Q: What does r2SCAN molecular dynamics give for the recoil ejection of GeCl from the surface of pristine Ge(100) in the p(2×2) buckled-dimer reconstruction after an uptake of 3.1 HCl nm⁻² (kick along the outward normal to the group GeCl as a whole, which has 3 Ge-Ge bonds to the surface and whose Ge lies 2.03 Å below the highest atom, 1.28 nm² cell at 0 K, one trajectory after a recoil of 6.964 eV)?
A: The normal kinetic energy of GeCl at 161.39 fs is 0.99 eV, the normal kinetic energy of GeCl at 200.99 fs is 0.78 eV and the normal kinetic energy of GeCl at 247.19 fs is 0.64 eV.